Calculated properties

When monoclinic Ba₂CuAlF₉ (P2₁) is calculated with r2SCAN shifted to the HSE06 gap, the n(0) is 1.48, the clamped-ion dielectric permittivity ε(∞) is 2.19, the n(589 nm) is 1.49, the Δn (long-wavelength limit) is 0.009, the refractive-index anisotropy at 589 nm is 0.009 and the Abbe value is 82.

When Rb2KVF6 (C2/m) is calculated with r2SCAN+U shifted to the HSE06 gap, the n(0) is 1.45, the clamped-ion dielectric permittivity ε(∞) is 2.10, the n(589 nm) is 1.46, the Δn (long-wavelength limit) is 0.004, the refractive-index anisotropy at 589 nm is 0.004 and the Abbe value is 86.

When monoclinic C₄H₁₅NO₁₂Si₅ (P2₁) is calculated with r2SCAN+rVV10 shifted to the HSE06 gap, the n(0) is 1.53, the clamped-ion dielectric permittivity ε(∞) is 2.33, the n(589 nm) is 1.53, the Δn (long-wavelength limit) is 0.006, the refractive-index anisotropy at 589 nm is 0.006 and the Abbe value is 86.

When lindgrenite (Cu₃Mo₂O₈(OH)₂) is calculated with r2SCAN shifted to the HSE06 gap, the n(0) is 1.95, the clamped-ion dielectric permittivity ε(∞) is 3.82, the n(589 nm) is 2.00, the Δn (long-wavelength limit) is 0.062, the refractive-index anisotropy at 589 nm is 0.066 and the Abbe value is 28. When it is measured, the refractive index is 2.002 (lindgrenite, at 589 nm).

We ran r2SCAN+U shifted to the HSE06 gap on Fe8SiO12 (P21/m) and found that its n(0) is 2.32, its clamped-ion dielectric permittivity ε(∞) is 5.39, its n(589 nm) is 2.24, its Δn (long-wavelength limit) is 0.429, its refractive-index anisotropy at 589 nm is 1.402 and its lowest photon energy with direct absorption coefficient α_dir ≥ 1 μm⁻¹ is 1.46 eV.

We ran r2SCAN+rVV10 shifted to the HSE06 gap on K2NdYS4 (P2/m) and found that its n(0) is 2.16, its clamped-ion dielectric permittivity ε(∞) is 4.67, its n(589 nm) is 2.26, its Δn (long-wavelength limit) is 0.109, its refractive-index anisotropy at 589 nm is 0.138 and its Abbe value is 14.

When In4Ti3Br12 (Cm) is calculated with r2SCAN+U+rVV10 shifted to the HSE06 gap, the n(0) is 2.21, the clamped-ion dielectric permittivity ε(∞) is 4.90, the n(589 nm) is 2.13, the Δn (long-wavelength limit) is 0.187, the refractive-index anisotropy at 589 nm is 0.485 and the lowest photon energy with direct absorption coefficient α_dir ≥ 1 μm⁻¹ is 1.78 eV.

When Rb6O2Se (P31m) is calculated with r2SCAN+rVV10 shifted to the HSE06 gap, the n(0) is 1.84, the clamped-ion dielectric permittivity ε(∞) is 3.39, the n(589 nm) is 1.94, the Δn (long-wavelength limit) is 0.032, the refractive-index anisotropy at 589 nm is 0.045 and the lowest photon energy with direct absorption coefficient α_dir ≥ 1 μm⁻¹ is 2.64 eV.

We ran r2SCAN+rVV10 shifted to the HSE06 gap on monoclinic Rb₂Y₂HfS₆ (C2/m) and found that its n(0) is 2.19, its clamped-ion dielectric permittivity ε(∞) is 4.80, its n(589 nm) is 2.31, its Δn (long-wavelength limit) is 0.139, its refractive-index anisotropy at 589 nm is 0.182 and its Abbe value is 13.

When tetragonal La₂AgCuO₂Se₂ (P-4m2) is calculated with r2SCAN shifted to the HSE06 gap, the n(0) is 2.56, the clamped-ion dielectric permittivity ε(∞) is 6.56, the n(589 nm) is 2.76, the Δn (long-wavelength limit) is 0.031, the refractive-index anisotropy at 589 nm is 0.065 and the lowest photon energy with direct absorption coefficient α_dir ≥ 1 μm⁻¹ is 2.42 eV.

When triclinic AgTi₄(PO₄)₆ (P-1) is calculated with r2SCAN shifted to the HSE06 gap, the n(0) is 2.04, the clamped-ion dielectric permittivity ε(∞) is 4.16, the n(589 nm) is 1.71, the Δn (long-wavelength limit) is 0.232, the refractive-index anisotropy at 589 nm is 0.228 and the lowest photon energy with direct absorption coefficient α_dir ≥ 1 μm⁻¹ is 1.37 eV.

When trigonal NaAgIrF₆ (P-31c) is calculated with r2SCAN shifted to the HSE06 gap, the n(0) is 1.78, the clamped-ion dielectric permittivity ε(∞) is 3.17, the n(589 nm) is 1.89, the Δn (long-wavelength limit) is 0.186, the refractive-index anisotropy at 589 nm is 0.203 and the lowest photon energy with direct absorption coefficient α_dir ≥ 1 μm⁻¹ is 1.81 eV.

We ran r2SCAN+U shifted to the HSE06 gap on BaMo(AsO4)2 (P-3) and found that its n(0) is 1.92, its clamped-ion dielectric permittivity ε(∞) is 3.69, its n(589 nm) is 1.99, its Δn (long-wavelength limit) is 0.011, its refractive-index anisotropy at 589 nm is 0.021 and its lowest photon energy with direct absorption coefficient α_dir ≥ 1 μm⁻¹ is 2.30 eV.

We ran r2SCAN+rVV10 shifted to the HSE06 gap on orthorhombic K₂BaPbBi₂ (Pmc2₁) and found that its n(0) is 3.75, its clamped-ion dielectric permittivity ε(∞) is 14.1, its n(589 nm) is 3.61, its Δn (long-wavelength limit) is 0.370, its refractive-index anisotropy at 589 nm is 0.126 and its lowest photon energy with direct absorption coefficient α_dir ≥ 1 μm⁻¹ is 0.68 eV.

We ran r2SCAN shifted to the HSE06 gap on monoclinic Rb₂KSnF₈ (P2/m) and found that its n(0) is 1.40, its clamped-ion dielectric permittivity ε(∞) is 1.97, its n(589 nm) is 1.41, its Δn (long-wavelength limit) is 0.105, its refractive-index anisotropy at 589 nm is 0.123 and its Abbe value is 46.

When cubic Ca₃N₂ is calculated with r2SCAN shifted to the HSE06 gap, the n(0) is 2.28, the clamped-ion dielectric permittivity ε(∞) is 5.19, the n(589 nm) is 2.48, the lowest photon energy with direct absorption coefficient α_dir ≥ 1 μm⁻¹ is 2.62 eV, the theoretical optical absorption onset relative to Eg is 0.57 eV and the lowest photon energy with direct absorption coefficient α_dir ≥ 10 μm⁻¹ is 3.34 eV.

We ran r2SCAN shifted to the HSE06 gap on monoclinic AgPdO₂ (P2/m) and found that its n(0) is 3.10, its clamped-ion dielectric permittivity ε(∞) is 9.62, its n(589 nm) is 4.11, its Δn (long-wavelength limit) is 0.262, its refractive-index anisotropy at 589 nm is 0.465 and its lowest photon energy with direct absorption coefficient α_dir ≥ 1 μm⁻¹ is 1.80 eV.

We ran r2SCAN shifted to the HSE06 gap on tetragonal NaAg₂AcF₈ (I422) and found that its n(0) is 1.62, its clamped-ion dielectric permittivity ε(∞) is 2.62, its n(589 nm) is 1.65, its Δn (long-wavelength limit) is 0.077, its refractive-index anisotropy at 589 nm is 0.099 and its Abbe value is 19.

We ran r2SCAN shifted to the HSE06 gap on rhombohedral ZrV(PO₄)₃ (R3c) and found that its n(0) is 1.97, its clamped-ion dielectric permittivity ε(∞) is 3.88, its n(589 nm) is 2.17, its Δn (long-wavelength limit) is 0.061, its refractive-index anisotropy at 589 nm is 0.098 and its lowest photon energy with direct absorption coefficient α_dir ≥ 1 μm⁻¹ is 2.64 eV.

When trigonal SrZrTeO₆ (P312) is calculated with r2SCAN shifted to the HSE06 gap, the n(0) is 1.83, the clamped-ion dielectric permittivity ε(∞) is 3.35, the n(589 nm) is 1.86, the Δn (long-wavelength limit) is 0.099, the refractive-index anisotropy at 589 nm is 0.108 and the Abbe value is 42.

We ran r2SCAN+rVV10 shifted to the HSE06 gap on Tl5PS4F2 (Amm2) and found that its n(0) is 2.51, its clamped-ion dielectric permittivity ε(∞) is 6.32, its n(589 nm) is 2.76, its Δn (long-wavelength limit) is 0.079, its refractive-index anisotropy at 589 nm is 0.138 and its lowest photon energy with direct absorption coefficient α_dir ≥ 1 μm⁻¹ is 2.49 eV.

When monoclinic Cs₂H₂Po (C2/c) is calculated with r2SCAN shifted to the HSE06 gap + SOC, the n(0) is 2.02, the clamped-ion dielectric permittivity ε(∞) is 4.10, the n(589 nm) is 2.21, the Δn (long-wavelength limit) is 0.028, the refractive-index anisotropy at 589 nm is 0.045 and the Abbe value is 6.0.

When Mn5(AsO4)3Cl (P63/m) is calculated with r2SCAN+U shifted to the HSE06 gap, the n(0) is 1.86, the clamped-ion dielectric permittivity ε(∞) is 3.44, the n(589 nm) is 1.89, the Δn (long-wavelength limit) is 0.019, the refractive-index anisotropy at 589 nm is 0.019 and the Abbe value is 38.

When monoclinic C₁₄H₁₄Zr (Cc) is calculated with r2SCAN+rVV10 shifted to the HSE06 gap, the n(0) is 1.89, the clamped-ion dielectric permittivity ε(∞) is 3.58, the n(589 nm) is 1.95, the Δn (long-wavelength limit) is 0.101, the refractive-index anisotropy at 589 nm is 0.114 and the Abbe value is 24.

We ran r2SCAN shifted to the HSE06 gap on hexagonal AgCuSc₂O₄ (P-6m2) and found that its n(0) is 2.21, its clamped-ion dielectric permittivity ε(∞) is 4.89, its n(589 nm) is 2.31, its Δn (long-wavelength limit) is 0.119, its refractive-index anisotropy at 589 nm is 0.151 and its Abbe value is 15.

We ran r2SCAN+U+rVV10 shifted to the HSE06 gap on monoclinic KTlFe₂Cl₈ (C2/m) and found that its n(0) is 1.79, its clamped-ion dielectric permittivity ε(∞) is 3.21, its n(589 nm) is 1.86, its Δn (long-wavelength limit) is 0.065, its refractive-index anisotropy at 589 nm is 0.077 and its Abbe value is 14.

We ran r2SCAN+rVV10 shifted to the HSE06 gap on triclinic CeCl₃·7H₂O (P-1) and found that its n(0) is 1.52, its clamped-ion dielectric permittivity ε(∞) is 2.32, its n(589 nm) is 1.53, its Δn (long-wavelength limit) is 0.030, its refractive-index anisotropy at 589 nm is 0.031 and its Abbe value is 88.

We ran r2SCAN+rVV10 shifted to the HSE06 gap on rhombohedral K₃Tb₃HfS₈ (R-3m) and found that its n(0) is 2.21, its clamped-ion dielectric permittivity ε(∞) is 4.87, its n(589 nm) is 2.33, its Δn (long-wavelength limit) is 0.155, its refractive-index anisotropy at 589 nm is 0.201 and its Abbe value is 13.

When Ac2(CN2)NI (Cmmm) is calculated with r2SCAN shifted to the HSE06 gap, the n(0) is 2.21, the clamped-ion dielectric permittivity ε(∞) is 4.88, the n(589 nm) is 2.29, the Δn (long-wavelength limit) is 0.105, the refractive-index anisotropy at 589 nm is 0.095 and the lowest photon energy with direct absorption coefficient α_dir ≥ 1 μm⁻¹ is 3.28 eV.

When La3Au3Bi4 (I-43d) is calculated with r2SCAN+rVV10 shifted to the HSE06 gap, the n(0) is 5.08, the clamped-ion dielectric permittivity ε(∞) is 25.8, the n(589 nm) is 4.48, the lowest photon energy with direct absorption coefficient α_dir ≥ 1 μm⁻¹ is 1.07 eV, the theoretical optical absorption onset relative to Eg is 0.30 eV and the lowest photon energy with direct absorption coefficient α_dir ≥ 10 μm⁻¹ is 1.16 eV.

When rhombohedral Cs₄Y₃NpSe₈ (R-3m) is calculated with r2SCAN+rVV10 shifted to the HSE06 gap, the n(0) is 2.26, the clamped-ion dielectric permittivity ε(∞) is 5.12, the n(589 nm) is 2.46, the Δn (long-wavelength limit) is 0.123, the refractive-index anisotropy at 589 nm is 0.237 and the lowest photon energy with direct absorption coefficient α_dir ≥ 1 μm⁻¹ is 1.90 eV.

When KAuAsS3 (C2/m) is calculated with r2SCAN+rVV10 shifted to the HSE06 gap, the n(0) is 2.42, the clamped-ion dielectric permittivity ε(∞) is 5.87, the n(589 nm) is 2.67, the Δn (long-wavelength limit) is 0.082, the refractive-index anisotropy at 589 nm is 0.207 and the lowest photon energy with direct absorption coefficient α_dir ≥ 1 μm⁻¹ is 2.32 eV.